First-principles data

CoPt₃ [Pm-3m], nickel-on-platinum substitution (Ni_{Pt}), 1 in every 24 substituted | HSE06 | substitution energy: -0.21 eV